triclinic Ba$_{13}$Nb$_{14}$O$_{42}$ (space group P-1) by r²SCAN -> elastic stiffness constant C$_{45}$ 2.1 GPa, elastic stiffness constant C$_{46}$ 5.4 GPa, elastic stiffness constant C$_{56}$ 8.0 GPa
monoclinic Ag$_2$NiRhO$_4$ (space group P2/m) by r²SCAN+U -> elastic stiffness constant C$_{46}$ -1.7 GPa
tetragonal Y$_2$MgZn$_3$Ga$_4$ (space group P-4m2) by r²SCAN -> imaginary part of the dielectric constant due to interband transitions at 0.5 eV 53, imaginary part of the dielectric constant due to interband transitions at 0.75 eV 30, imaginary part of the dielectric constant due to interband transitions at 1 eV 30, imaginary part of the dielectric constant due to interband transitions at 1.25 eV 27, imaginary part of the dielectric constant due to interband transitions at 1.5 eV 33, imaginary part of the dielectric constant due to interband transitions at 2 eV 26
monoclinic K$_6$H$_5$Cl (space group C2/m) by r²SCAN shifted to the HSE06 gap -> n(0) 1.57, optical dielectric constant 2.45, RI at 589 nm 1.60, birefringence Δn at long wavelengths 0.001, refractive-index anisotropy at 589 nm 0.001, constringence 21